- In2Te3 [I41md]: r²SCAN powder SHG coefficient 9.35 pm/V, d_max for E(2ω) ∥ E(ω) 18.8 pm/V, Miller's ratio 0.054 pm/V
- SnB2O3F2 [P31m]: r²SCAN powder SHG coefficient 1.23 pm/V, d_max for E(2ω) ∥ E(ω) 1.72 pm/V, Miller's ratio 0.106 pm/V
- Th3P4-type Zr3N4: r²SCAN powder SHG coefficient 3.58 pm/V, d_max for E(2ω) ∥ E(ω) 4.89 pm/V, refractive index 3.354, Miller's ratio 0.003 pm/V [experimental value: Zr3N4 (phase not stated): refractive index = 3.2]
- Mg2TeSe [Cm]: r²SCAN powder SHG coefficient 5.22 pm/V, d_max for E(2ω) ∥ E(ω) 7.17 pm/V, Miller's ratio 0.105 pm/V
- K2CdPb [Cmcm]: r²SCAN powder SHG coefficient 0.00 pm/V, d_max for E(2ω) ∥ E(ω) 0.00 pm/V
- MgCd3Te4 [P-43m]: r²SCAN powder SHG coefficient 36.3 pm/V, d_max for E(2ω) ∥ E(ω) 49.5 pm/V, refractive index 2.587, Miller's ratio 0.197 pm/V
- Cu3NbTe3S [R3m]: r²SCAN powder SHG coefficient 28.8 pm/V, d_max for E(2ω) ∥ E(ω) 42.0 pm/V, Miller's ratio 0.063 pm/V
- Li8SiO6 [P6_3cm]: r²SCAN powder SHG coefficient 0.39 pm/V, d_max for E(2ω) ∥ E(ω) 0.77 pm/V, Miller's ratio 0.092 pm/V